rev-vdW-DF2//r2SCAN+rVV10 gives the reaction O-Ru(EtCp)* + H2 → O-RuH* + EtCpH (co-reactant's ligand exchange; following O-H* + Ru(EtCp)(dmpd) → O-Ru(EtCp)* + Hdmpd; the grafted Ru is bonded to one O and one OH of the surface; dmpd = 2,4-dimethylpentadienyl) on α-cristobalite SiO2(101) surface with a single-silanol density of 4.9 nm⁻² (in-plane supercell area 1.63 nm²) (remark: r2SCAN+rVV10 missed its lab check on barriers; a higher saddle may lie on the way; a lower path may exist; a spin crossing wasn't calculated; the products lie above the transition state; the reference surface relaxed to a lower form; the saddle covers only part of the step) an activation barrier (from the adsorbed state) of 0.29 eV, a transition-state energy (relative to the separated reactants) of -0.09 eV and an overall barrier (largest rise from any state to a later one, desorption included) of 3.69 eV. rev-vdW-DF2//r2SCAN+rVV10 gives the reaction BH3(g) → BH2* + H* (dissociative adsorption) at the two atoms of one dimer (bare Si and bare Si) on clean Si(001)-(2×1) (in-plane supercell area 2.36 nm²) (remark: r2SCAN+rVV10 missed its lab check on barriers) an activation barrier (from the adsorbed state) of 0.07 eV, a transition-state energy (relative to the separated reactants) of -1.88 eV and a reverse barrier of 0.04 eV.